LDA predicts that Se replacing Te (site 3 of 3) in Y$_8$Sb$_3$Te$_4$ (space group C2/m) (on 1 of 8 sublattice sites) has a density of states within about 0.4 eV of the Fermi energy of 0.491 states/eV per atom.
SevenNet-0 (machine-learned potential) predicts that RbRuF$_6$ (space group R$\bar{3}$m) has a V/N of 17.6 Å^3/atom.
LDA gives Li$_4$Pt$_3$Si (space group R32) a density of states within about 0.4 eV of the Fermi energy of 0.257 states/eV per atom.
r2SCAN gives Si replacing Ga in Ga$_2$Te$_3$ (space group I4$_1$md) (on 1 of 12 sublattice sites) a substitutional energy of 1.77 eV.
PBEsol predicts that MnCo$_2$Zn (space group Fm$\bar{3}$m) has a net magnetization of 0.81 μB/atom.
HSE06 predicts that RaS2 (space group C2/c) has a theoretical electronic band gap of 2.78 eV.
LDA gives the (100) surface of YB (space group Cmcm) (3.5 Å slab) a theoretical electronic band gap of 0.00 eV.
HSE06 gives the (001) surface of Sc$_4$FeGa (space group C2/c) (10.6 Å slab) (remark: doubtful: it includes the strain energy of another functional's geometry) a surface energy per unit area of 1.51 J/m2.
PET-OMAD-S (machine-learned potential) predicts that Ir4Sb4SeS3 (space group R3) has a V/N of 18.6 Å^3/atom.
r2SCAN+rVV10 gives neutral Ti on the Zr site in ordered Hf$_{0.25}$Zr$_{0.5}$Ti$_{0.25}$O$_2$ (space group C2/m) (36-atom simulation cell, with respect to the elemental phases) an energy of formation of 1.14 eV.
LAK gives CaGe$_2$P$_2$ (space group C2/m) a theoretical electronic band gap of 0.00 eV.
HSE06 predicts that Ca replacing Mg in orthorhombic MgSiN$_2$ (space group Pna2$_1$) (on 1 of 8 sublattice sites) has a unit-cell parameter a of 5.282 Å, a cell parameter along the b axis of 6.539 Å, a unit-cell parameter c of 5.012 Å, a mean dopant–neighbour distance over the 4 closest atoms of 2.283 Å and a ΔV/V (per-atom volumes) of 2.349 %.